Simulation summary

Within PBEsol, K2Na2TiTe4 [C222] is found to have a ΔH_f of -0.83 eV/atom.

Zr2TiTe2 [Cmcm] was studied in r2SCAN+D3(BJ), where its N(E) within ~0.4 eV of E_F equals 0.636 states/eV per atom, its frequency of the highest optical mode at Γ in the computed cell equals 237.6 cm-1 and its mixing energy relative to Zr3Te2 and Ti3Te2 in the I4/mmm structure equals 40.32 meV per atom.

Within GFN1-xTB (tight binding), tetragonal In2AlP2As [I-4m2, no. 119] is found to have a Hill shear modulus of 22.01 GPa, an E_VRH of 59.40 GPa, a C11 of 102.1 GPa, a C12 of 42.98 GPa, a C13 of 55.29 GPa and a C33 of 80.81 GPa.

Within HSE06, tetragonal GaAsS4 [I-4, no. 82] is found to have a calculated bandgap of 2.89 eV.

monoclinic Y2SnSe4 [C2/m, no. 12] was studied in LDA, where its Hill shear modulus equals 22.28 GPa, its E_VRH equals 57.74 GPa, its VRH Poisson's ratio equals 0.296, its isotropic aggregate V_P equals 3.833 km s⁻¹ and its transverse sound velocity v_t of the polycrystalline aggregate equals 2.064 km s⁻¹.

cubic tetracobalt nitride [Pm-3m, no. 221] (+2% uniaxial deformation along [111]) was studied in PET-OMat-S (machine-learned potential), where its E_strained − E_unstrained equals 2.664 meV per atom and its stress along the uniaxial loading direction (positive for tension) equals 4.185 GPa.

rhombohedral KNbO3 [R3m] (+1% biaxial strain in the (0001) plane) was studied in r2SCANh, where its calculated minimum vertical band gap equals 4.556 eV.

hexagonal YTeF [P63mc, no. 186] (with the lattice vectors of YSeF) was studied in HSE06, where its calculated minimum vertical band gap equals 2.436 eV.

Within SevenNet-0 (machine-learned potential), rhombohedral MgAsO3 [R-3, no. 148] is found to have a C44 of 63.23 GPa, a VRH Poisson's ratio of 0.295, an isotropic aggregate V_P of 7.105 km s⁻¹, a transverse sound velocity v_t of the polycrystalline aggregate of 3.832 km s⁻¹ and an elastic-constant Debye temperature T_D of 572.0 K.

Within PET-OMat-S (machine-learned potential), tetragonal Zn4Ag3 [I4/mmm, no. 139] is found to have a C44 of 39.95 GPa, a VRH Poisson's ratio of 0.374, an isotropic aggregate V_P of 3.589 km s⁻¹, a transverse sound velocity v_t of the polycrystalline aggregate of 1.608 km s⁻¹ and an elastic-constant Debye temperature T_D of 213.9 K.

TiNH [F-43m] was studied in AM05, where its volume per atom equals 8.3 Å³ per atom.

Within HLE17, PtSiS [Pca21] is found to have an average electron effective mass of 0.22 mₑ.

VNi5 [P-62m] was studied in BEEF-vdW, where its N(E) within ~0.2 eV of E_F equals 1.142 states/eV per atom.

Within HSE06, tetragonal Zr2AgIn [P4/mmm, no. 123] is found to have a N(E) within ~0.2 eV of E_F of 0.730 states/eV per atom, a mean carrier speed at the Fermi energy of 3.682 10⁵ m/s, a Hill shear modulus of 38.08 GPa, an E_VRH of 101.9 GPa, a C11 of 128.9 GPa and a C12 of 90.19 GPa.

Within PET-OMAD-S (machine-learned potential), orthorhombic CaZnSi [Imma, no. 74] is found to have a bulk modulus of 63 GPa.

inverse spinel cadmium stannate [Imma, no. 74] was studied in PBE0, where its calculated bandgap equals 2.56 eV.